Computed values

We ran r2SCAN+U on PbCd2CoF8 [P2/m] and found that its nearest neighbours (Co–F) is 2.14 Å, its nearest neighbours (Cd–F) is 2.28 Å and its nearest neighbours (Pb–F) is 2.44 Å.
We ran HSE on AgTlSe [No. 62] and found that its computed band gap is 1.15 eV.
We ran HSE on CaAg2GeS4 [I-42m] and found that its computed band gap is 1.03 eV.
When SrRuIrGa2 [I-4m2] is calculated with r²SCAN, the width of hyperbolic range is 0.00 eV and the mean interband ε2 from 800 to 2500 nm is 36.
When GaIn3La2 [No. 25] is calculated with r²SCAN, the mean Bader charge (La) is 1.44 e, the mean Bader charge (In) is -0.71 e and the mean Bader charge (Ga) is -0.76 e.
When Ga2In5Mg2 [No. 2] is calculated with r²SCAN, the formation energy is -0.01 eV per atom.
We ran r2SCAN+rVV10 shifted to the HSE06 gap on BiPm3Tl4S8 [No. 166] and found that its refractive index at 589 nm (across c) is 3.10 and its refractive index at 589 nm (along c) is 3.13.
We ran r²SCAN on KCaH3 [Pnma] and found that its formation energy is -0.49 eV per atom.